Computed values

Crystal, Symmetry, System, Method, Remark, Result
Sr2Ca2AsBiO, I4mm, "(110) biaxial strain, ε = -3%", r²SCAN, -, "median energy of the optical transitions 4.232 eV; energy relative to the unstrained cell 19.35 meV/atom; mean in-plane stress, positive in tension -3.995 GPa"
RuSbP, Pmn2_1, -, HSE, -, theoretical band gap 0.68 eV
Cu2GaTiS4, I-4, -, r²SCAN, -, density 4.055 g/cm³; mean distance to the nearest neighbour 2.304 Å; lattice constant a 5.283 Å; lattice constant c 10.94 Å; mean distance from the Ti site to its 4 nearest neighbours 2.364 Å
La4RhAu2In, R-3m, under an applied pressure of 3 GPa, r²SCAN, -, density of states within about 0.2 eV of the Fermi level 0.605 states/eV per atom
GeTiO4, C2, at the lattice parameters of GeSiO4, DFT-LDA, doubtful, hole mass (harmonic mean over directions) 4.024 m_e
ScPd6Ge2, P-62m, -, PET-MAD-S 1.6 (machine-learned potential), without LO-TO splitting, top optical phonon 262 cm⁻¹
Sc2Zn2O5, P-3m1, -, G0W0+BSE, -, refractive index at 589 nm with excitons 2.210
Zr4Rh4Sb3As, P-43m, -, SevenNet-l3i5 (machine-learned potential), -, lowest optical phonon at the zone centre (negative if imaginary) 90.43 cm⁻¹
ZnSnSCl2, Cmcm, -1.6% strain applied along the [001] axis, r2SCAN+rVV10, -, lattice constant a 3.834 Å; lattice constant b 12.92 Å; lattice constant c 8.973 Å; density 4.289 g/cm³; mean distance to the nearest neighbour 2.511 Å; shortest distance from Sn to its first shell of neighbours 2.639 Å
moganite (silica), C2/c, +3% strain applied along the [100] axis, SevenNet-0 (machine-learned potential), -, "energy relative to the unstrained cell 2.257 meV/atom; uniaxial stress, positive in tension 2.383 GPa"
Ga2Si2O7, C2/m, -3.6% strain applied along the [001] axis, GLLB-SC, doubtful: the differences between the cells may be largely numerical noise or rounding, hole mass (harmonic mean over directions) 1.684 m_e
Pb6Mg2TeSSe6, I4mm, -, HSE, -, theoretical smallest direct gap 0.610 eV
cesium hexafluorobromate, R-3m, -, GGA-PBEsol, -, bulk modulus 14 GPa
Sn3GeSi8, Cm, "-2.25% uniaxial strain along [001], other dimensions held", GGA-PBEsol, -, "density of states within about 0.4 eV of the Fermi level 0.120 states/eV per atom; energy relative to the unstrained cell 4.224 meV/atom; uniaxial stress, positive in tension -2.411 GPa"
Co3PdNi2, P2/m, -, HSE, -, net moment 1.41 μB per atom
calcium orthostannate, Pbam, -, r²SCAN, -, mean electron mass 0.38 electron masses